Calculated properties

When the (321) surface of Fe3Pt in Pm-3n is calculated with r2SCAN, the work function is 4.25 eV.
When Cs3LaIrO6 in R-3c is calculated with PBEsol, the incompressibility is 45 GPa.
We ran r2SCAN on YHf2GaN in Cmcm and found that its crystallographic density Dx is 9.89 g/cm3, its E_coh per atom is 5.91 eV per atom and its N(EF) is 0.552 per eV per atom.
When La3Cu4Si4 in Immm is calculated with r2SCAN, the average volume per atom is 19.4 A^3/atom.
When the CsPt3In4Ga(0001) surface in P6/mmm is calculated with r²SCAN+rVV10, the surface energy is 0.33 J/m2.
When B2O3 in P63/m is calculated with r2SCAN, the magnetization M is 0.00 μB/atom.
When the W9S16(001) surface in Cmcm (slab: large) is calculated with the study of adsorption in HSE06+D4 (starting from r²SCAN+rVV10's structures), the ΔE_ads(CO) at the HSE06-D4 level is -1.02 eV.
When ordered In2Se2.5S0.5 in I-4m2 is calculated with r²SCAN+rVV10, the magnetization M is 0.00 μB/atom.
We ran G0W0 from r²SCAN on Sr2P2S6 in P21/c (start: r²SCAN) and found that its lowest direct r2SCAN+G0W0 bandgap is 4.99 eV and its direct QP gap minus fundamental QP gap (G_0W_0 from r2SCAN) is 0.00 eV.
When the Ta5S2(001) surface in I4/mmm is calculated with optB88-vdW, the surface energy is 0.32 J/m2.
When LiZn4P11 in F-43m is calculated with r2SCAN, the magnetization M is 0.00 μB/atom.
When ZnAl2SiAs4 in Pmn21 is calculated with HSE06, the calculated minimum direct band gap is 2.10 eV, the calculated band gap with SOC is 1.85 eV, the crystallographic density Dx is 4.16 g/cm3 and the energy above the convex hull of competing phases is 11 meV per atom.
We ran r2SCAN on discandium carbide in P-3m1 and found that its magnetization M is 0.00 μB/atom.
We ran r2SCAN on a dilute O solute in Sc4TiN4 in I4/m and found that its N-site substitutional solution enthalpy of O is -6.35 eV, its enthalpy of solution of O substituting for N at the solubility limit is 0.66 eV and its O_N defect relaxation volume ΔV_rel is -0.8 Å3.
We ran derived from HSE06, and from the study of self-trapping (r²SCAN+rVV10, with the carrier's self-interaction removed) on NaH2S3 in P1 and found that its calculated bandgap minus the depth of the self-trapped hole (STH) level is 2.04 eV.
We ran HSE06 on BeSi4O9 in P-1 and found that its calculated band gap Eg is 7.54 eV.
When Sr2CaO3 in P-3m1 is calculated with r²SCAN+rVV10, the magnetization M is 0.00 μB/atom.
We ran r2SCAN on SrLaIr4 in R-3m and found that its magnetization M is 0.00 μB/atom.
When the (101) surface of K4Zn2OS3 in Cm is calculated with r2SCAN, the surface energy is 0.30 J/m2.
We ran r2SCAN on Mg4Rh7As6 in Im-3m and found that its magnetization M is 0.00 μB/atom.
We ran r2SCAN on Hf3Tl2C2 in C2/m and found that its E_form is -0.65 eV per atom.
We ran r²SCAN+rVV10 on La4Ga2AsN5 in C2/c and found that its incompressibility is 106 GPa.
We ran PBEsol, with faces that a learned potential relaxed and DFT didn't on KMn8O16 in P4/n and found that its nanoparticle formation energy ΔEf at a size of 5 nm, using slab models relaxed only with a machine-learned interatomic potential is -1.741 eV per atom.
When Ba3ZnO4 in I-43d is calculated with r2SCAN, the shear modulus is 16 GPa and the modulus of elasticity in tension is 45 GPa.